Ag16PtIn15Te24Se8 (P1) | r2SCAN+rVV10 | D_calc: 6.02 g/cm³ | decomposition energy ΔEd (compound minus competing phases): 41 meV/atom | E_coh per atom: 3.11 eV/atom | electronic DOS g(EF): 0.00 per eV per atom
La2Ni2Cd (#65) | r2SCAN | D_calc: 7.32 g/cm³ | decomposition energy ΔEd (compound minus competing phases): -13 meV/atom | E_coh per atom: 3.99 eV/atom | electronic DOS g(EF): 0.72 per eV per atom
YTa(PO4)2(SO4) (#9) | r2SCAN | D_calc: 3.52 g/cm³ | decomposition energy ΔEd (compound minus competing phases): 36 meV/atom | E_coh per atom: 5.88 eV/atom
TlSmF4 (Pnma) | r2SCAN | D_calc: 7.60 g/cm³ | decomposition energy ΔEd (compound minus competing phases): -1 meV/atom